Simulation summary

We ran PBE0 on Ca4SnGeTe6 (space group C2/m) and found that its calculated band gap is 2.15 eV.

We ran r²SCAN on a (010)-oriented surface of HfRh6Al5 intermetallic (space group No. 65) (film thickness 6.3 Å) and found that its work function Φ is 4.82 eV.

When the (010) surface of GeSi5 (space group Pmn21) (11.6 Å film, hydrogen-capped) is calculated with HSEsol, the electron affinity (EA) is 3.55 eV.

When copper substituting for palladium (site 2 of 3) in Y2Pd4GaSn3 intermetallic (space group No. 21) (1 out of 12) is calculated with SevenNet-0 (machine-learned potential), the substitutional energy is 0.76 eV.

When PtAg2Hg2Cu3 intermetallic (space group No. 47) is calculated with r²SCAN, the electronic density of states near the Fermi level (within about 0.4 eV) is 0.292 states/eV per atom.

When a (001)-oriented surface of clinopyroxene CaFeGe2O6 (film thickness 7.8 Å) is calculated with HSE (remark: doubtful: this k-mesh is coarse for a metal), the ionization energy is 5.22 eV.

We ran HSE on the (110) surface of Mg3AgCu2 (space group P4/mmm) (4.4 Å film) and found that its work function Φ is 3.71 eV.

When CuAg2AsS4 (space group No. 5) is calculated with r²SCAN, the enthalpy of mixing ΔH_mix from the I-42m end members Cu3AsS4 and Ag3AsS4 is -3.687 meV per atom.

We ran GGA-PBEsol on the (110) surface of Nb2Rh3Zn (space group P4/mmm) (4.1 Å film) (remark: doubtful) and found that its electronic density of states near the Fermi level (within about 0.2 eV) is 0.760 states/eV per atom.

When a neutral platinum monovacancy in Mo6PtAg intermetallic (space group No. 200) (32-atom simulation cell, with respect to the elemental phases) is calculated with PET-OMat-S (machine-learned potential), the formation energy E_f is 4.23 eV.

When tin substituting for indium in ordered AgInSe0.5Te1.5 (space group No. 5) (1 out of 8) is calculated with r²SCAN, the calculated energy separation between the highest filled and lowest empty states is 0.000 eV.

We ran TPSS on the (100) surface of Pb2CdS3 (space group Immm) (8.0 Å film) (remark: doubtful: it includes the strain energy of another functional's geometry) and found that its surface energy per unit area is 0.39 J m-2.